| Formula | System | Method | Remark | Result |
|---|---|---|---|---|
| the reaction SiBr2I* → SiBrI* + Br* on Si-terminated C49-TiSi2(021) (axes a < c < b) | - | harmonic transition-state theory on optB88-vdW//rev-vdW-DF2 | the same calculation in rev-vdW-DF2 missed its lab check on barriers; the surface itself rearranges; a bond is so stretched that an adsorbate may be little more than its pieces; the barrier may be far too high, as the path may not begin at the reactant's lowest pose | log10 of the forward rate constant in s⁻¹ at 200 °C 6.9; log10 of the forward rate constant in s⁻¹ at 300 °C 8.0; log10 of the forward rate constant in s⁻¹ at 400 °C 8.8 |
| reaction CH3* + O* → CH2* + OH* on the Mo(111) surface | - | harmonic transition-state theory on RPBE//rev-vdW-DF2 | - | common logarithm of the rate constant of the forward reaction in s⁻¹ per site, at 200 °C and unit coverages 3.5; common logarithm of the rate constant of the forward reaction in s⁻¹ per site, at 300 °C and unit coverages 5.1; common logarithm of the rate constant of the forward reaction in s⁻¹ per site, at 400 °C and unit coverages 6.2; log10 kb (s⁻¹ per site, unit coverages) at 300 °C 7.7 |
| *HCO → *CO + *H over W(110) | - | harmonic transition-state theory on rev-vdW-DF2 | this method missed its lab check on barriers | log10 of the forward rate constant in s⁻¹ at 200 °C 5.1; log10 of the forward rate constant in s⁻¹ at 300 °C 6.6; log10 of the forward rate constant in s⁻¹ at 400 °C 7.7; log10 kb (s⁻¹ per site, unit coverages) at 300 °C 5.0 |
| reaction Cu(Me-amd)* → Cu(CH3NC(CH3)NCH2)* + H* on Cu(111) | Me-amd: N,N'-dimethylacetamidinate | harmonic transition-state theory on optB88-vdW//rev-vdW-DF2 | the same calculation in rev-vdW-DF2 missed its lab check on barriers | log10 of the forward rate constant in s⁻¹ at 200 °C 3.9; log10 of the forward rate constant in s⁻¹ at 300 °C 5.6; log10 of the forward rate constant in s⁻¹ at 400 °C 6.8; log10 kb (s⁻¹ per site, unit coverages) at 300 °C 10.2; log10 of the reaction probability per gas-surface collision at 300 °C 0.0 |
| the reaction Ir(CH2CHCH2)(CH2CCH2)* → Ir(CH2CHCH2)* + CH2CCH2* on Ir(211) | - | harmonic transition-state theory on r2SCAN+rVV10//rev-vdW-DF2 | the same calculation in rev-vdW-DF2 missed its lab check on barriers | log10 of the forward rate constant in s⁻¹ at 200 °C 4.7; log10 of the forward rate constant in s⁻¹ at 300 °C 6.2; log10 of the forward rate constant in s⁻¹ at 400 °C 7.3; log10 kb (s⁻¹ per site, unit coverages) at 300 °C 5.2 |
| the reaction Rh(CH2CHCHCH2)(Cp)* → Rh(CH2CHCCH2)(Cp)* + H* on Rh(211) precovered with 11.2 H per nm² | 1.78 nm² cell | harmonic transition-state theory on rev-vdW-DF2 | this method missed its lab check on clean surfaces' barriers; may be too fast, as any rise to the separated fragments isn't counted | log10 of the forward rate constant in s⁻¹ at 200 °C 8.4; log10 of the forward rate constant in s⁻¹ at 300 °C 9.3; log10 of the forward rate constant in s⁻¹ at 400 °C 9.9; log10 of the reactive sticking probability at 300 °C, assuming no blocking by the layer 0.0 |
| CH3N(C)CH3* dissociation to CH3N(C)CH2* + H* on the CoAl(110) surface exposing both Al and Co | - | harmonic transition-state theory on optB88-vdW//rev-vdW-DF2 | the same calculation in rev-vdW-DF2 missed its lab check on barriers | log10 of the forward rate constant in s⁻¹ at 200 °C -1.3; log10 of the forward rate constant in s⁻¹ at 300 °C 1.2; log10 of the forward rate constant in s⁻¹ at 400 °C 3.0; log10 kb (s⁻¹ per site, unit coverages) at 300 °C 3.7 |
| H loss from SiH3N(CH3)2* to give SiH2N(CH3)2* and H* on the Si-terminated (210) facet of TiSi (axis convention b < c < a) | - | harmonic transition-state theory on optB88-vdW//rev-vdW-DF2 | the same calculation in rev-vdW-DF2 missed its lab check on barriers | log10 of the forward rate constant in s⁻¹ at 200 °C 12.9; log10 of the forward rate constant in s⁻¹ at 300 °C 13.0; log10 of the forward rate constant in s⁻¹ at 400 °C 13.1; log10 kb (s⁻¹ per site, unit coverages) at 300 °C 11.0; log10 of the reaction probability per gas-surface collision at 300 °C 0.0 |
| dissociation of adsorbed HCl into adsorbed Cl and H on Ni/Si-terminated NiSi(111) | - | harmonic transition-state theory on optB88-vdW//rev-vdW-DF2 | the same calculation in rev-vdW-DF2 missed its lab check on barriers | log10 of the forward rate constant in s⁻¹ at 200 °C 11.2; log10 of the forward rate constant in s⁻¹ at 300 °C 11.3; log10 of the forward rate constant in s⁻¹ at 400 °C 11.3; log10 kb (s⁻¹ per site, unit coverages) at 300 °C -4.3; log10 of the reaction probability per gas-surface collision at 300 °C -0.5 |
| the reaction Mo(CO)6* → Mo(CO)5* + CO* on Si-terminated tetragonal MoSi2(112) precovered with 2.4 Cl per nm² | 1.65 nm² cell | harmonic transition-state theory on RPBE//rev-vdW-DF2 | the reactant is unbound in this method, so this means little | log10 of the forward rate constant in s⁻¹ at 200 °C -6.6; log10 of the forward rate constant in s⁻¹ at 300 °C -3.6; log10 of the forward rate constant in s⁻¹ at 400 °C -1.5 |
| the reaction CHCCHCCHCHO* + O* → CHCCHCCHCO* + OH* on Ru(0001) | - | harmonic transition-state theory on optB88-vdW//rev-vdW-DF2 | the same calculation in rev-vdW-DF2 missed its lab check on barriers | common logarithm of the rate constant of the forward reaction in s⁻¹ per site, at 200 °C and unit coverages -2.4; common logarithm of the rate constant of the forward reaction in s⁻¹ per site, at 300 °C and unit coverages 0.4; common logarithm of the rate constant of the forward reaction in s⁻¹ per site, at 400 °C and unit coverages 2.4; log10 kb (s⁻¹ per site, unit coverages) at 300 °C 2.4 |
| decomposition of adsorbed Ta(NH)I4 to adsorbed Ta(NH)I3 and adsorbed I on the nitrogen-terminated (10-11) face of ε-TaN | - | harmonic transition-state theory on optB88-vdW//rev-vdW-DF2 | the same calculation in rev-vdW-DF2 missed its lab check on barriers; a reactant or product has no intact minimum | log10 of the forward rate constant in s⁻¹ at 200 °C 11.9; log10 of the forward rate constant in s⁻¹ at 300 °C 11.9; log10 of the forward rate constant in s⁻¹ at 400 °C 12.0 |
| dissociation of adsorbed Ti(CH3NCH2) into adsorbed Ti and adsorbed CH3NCH2 on the mixed N/Ti-terminated TiN(100) surface | - | harmonic transition-state theory on rev-vdW-DF2 | this method missed its lab check on barriers | log10 of the forward rate constant in s⁻¹ at 200 °C -7.9; log10 of the forward rate constant in s⁻¹ at 300 °C -4.3; log10 of the forward rate constant in s⁻¹ at 400 °C -1.8; log10 kb (s⁻¹ per site, unit coverages) at 300 °C 9.3 |
| reaction Al(CH3)3Cl* + TiCpCl2* → Ti(CH3)CpCl2* + Al(CH3)2Cl* on Al-terminated γ-TiAl(110) | - | harmonic transition-state theory on optB88-vdW//rev-vdW-DF2 | the same calculation in rev-vdW-DF2 missed its lab check on barriers; a lower minimum lies just before the saddle; only an estimate, as no saddle converged | common logarithm of the rate constant of the forward reaction in s⁻¹ per site, at 200 °C and unit coverages -0.3; common logarithm of the rate constant of the forward reaction in s⁻¹ per site, at 300 °C and unit coverages 2.3; common logarithm of the rate constant of the forward reaction in s⁻¹ per site, at 400 °C and unit coverages 4.1 |
| reaction Rh(CH3CH(CH2)CH3)F3* → Rh(CH3CH(CH2)CH3)F2* + F* on Al/Rh-terminated RhAl(110) | - | harmonic transition-state theory on RPBE//rev-vdW-DF2 | - | log10 of the forward rate constant in s⁻¹ at 200 °C 10.5; log10 of the forward rate constant in s⁻¹ at 300 °C 11.1; log10 of the forward rate constant in s⁻¹ at 400 °C 11.4; log10 kb (s⁻¹ per site, unit coverages) at 300 °C 6.4 |
| dissociation of adsorbed WO2 into WO* and O* on Si-terminated t-WSi2(112) (tetragonal) | - | harmonic transition-state theory on optB88-vdW//rev-vdW-DF2 | the same calculation in rev-vdW-DF2 missed its lab check on barriers; the surface itself rearranges | log10 of the forward rate constant in s⁻¹ at 200 °C -1.0; log10 of the forward rate constant in s⁻¹ at 300 °C 1.6; log10 of the forward rate constant in s⁻¹ at 400 °C 3.4; log10 kb (s⁻¹ per site, unit coverages) at 300 °C 2.9 |